Calculated properties

orthorhombic Nb2PtNi (space group Cmmm) by HISS => density of electronic states g(E) within roughly 0.4 eV on either side of the Fermi level 0.455 states/eV per atom
HfV2Rh9 (space group P-3m1), +1.6% biaxial strain in the (0001) plane by r2SCAN+SOC => density of electronic states g(E) within roughly 0.4 eV on either side of the Fermi level 0.716 states/eV per atom